Ba3 O8 Ta1 V1 in P-3, #147; r2SCAN; volume: 16.0 Å³ per atom